DFT results

Zr3HfSeTe7 in Pm, neutral Te-site vacancy (site 5 of 7), 24-atom host supercell, chemical potentials taken from the elemental phases; HSE06+D3(BJ) (remark: doubtful: it includes the strain energy of another functional's geometry); formation energy 3.9 eV
GaZr2 in I4/mcm; GGA-PBEsol; elastic constant C33 169.2 GPa; elastic constant C44 83.43 GPa; Poisson's ratio (Hill average) 0.289; longitudinal speed of sound in a polycrystal 5.175 km/s; transverse speed of sound in a polycrystal 2.817 km/s; elastic Debye temperature 346.3 K
Ni4Cu2Pt in P-1; PBEsol+DMFT; largest lasting moment of a d shell in the paramagnet 0.339 μB; largest instantaneous moment of a d shell 1.030 μB; mass enhancement of the quasiparticles 2.127
stannite Cu2HgGeTe4 in I-42m, (100) surface, 6.1 Å film; HSE; ionization energy 5.4 eV
Zn3PtBa (010) surface in Cmc21, 12.0 Å thick film; GGA-PBEsol; calculated band gap 0.0 eV
CrCa2PO7 in Cm, neutral O-site vacancy (site 1 of 5), 33-atom supercell; r²SCAN; mean outward shift of the defect site's first shell of neighbours 0.337 Å; largest shift of a host atom 0.397 Å
Cu4Cd2Si2Te5S3 in P1; DFT-LDA (remark: doubtful: it includes the strain energy of another functional's geometry); energy of mixing from Cu2CdSiS4 and Cu2CdSiTe4 in the Pmn21 structure 41.64 meV/atom
CrCuSrAs2 in I-4m2, Sr-site Zr, 1/5 substitution; MACE-MPA-0 (machine-learned potential); substitution energy 2.1 eV
In5P4Sb in Cm; HSE; shortest distance between two atoms 2.550 Å
Zr3Hf3CN3 in Cm, Hf-site vanadium (next to 3 N), 1/9 substitution; r²SCAN; density of states within about 0.4 eV of the Fermi level 0.448 states/eV per atom
Ru2MoNb3 in P4/mmm; PET-OMat-S (machine-learned potential); volume 16 Å³/atom
SnAgScS3 (010) surface in Cmcm, 20.5 Å thick film; HSE; ionization energy 5.4 eV
NiRh3 in Fmmm; HSEsol; volume 13 Å³/atom
Mg2BN2Br, (010)-oriented slab, thickness ≈ 10 Å; GGA-PBEsol; ionization energy 5.3 eV
WMoV12 in P-1; r²SCAN; density 7.745 g/cm³; mean distance to the nearest neighbour 2.573 Å; lattice constant a 4.990 Å; lattice constant b 6.567 Å; lattice constant c 6.576 Å; mean distance from Mo to its 8 nearest neighbours 2.595 Å
ZnHg6Se3Te4 in Cm, neutral native Se interstitial, 42-atom supercell; GGA-PBEsol; calculated gap between filled and empty levels 0.000 eV
SnNbS2Se2 in C2/m, two-dimensional (2D) nanosheet, 1-layer; SCAN+rVV10; formation energy -0.6 eV/atom
Al6GaP4As3 in Imm2, neutral As antisite on the P site (site 2 of 2), 28-atom host supercell, chemical potentials taken from the elemental phases; GGA-PBEsol; formation energy 0.3 eV
TiZrHfS6, S-site Cl (next to 2 Hf and 1 Zr) in a sheet, 3.33% Cl substitution; DFT-LDA; electron affinity 5.6 eV
AgAuSc (110) surface in P4/mmm, 7.4 Å thick film; r²SCAN; calculated band gap 0.0 eV
Ti5VIr6 in Immm; PET-OMat-S (machine-learned potential); volume 15 Å³/atom
niobium trisulfide-I in P-1, S-site Ge (site 4 of 6), 1/24 substitution; r²SCAN+rVV10; substitution energy 2.7 eV
InY4Se3 (100) surface in I4/mmm, 14.5 Å thick film; HSE; work function 3.2 eV
KCuSe in P63/mmc, P substituting for Se, 1 in 8; r²SCAN; substitution energy 1.3 eV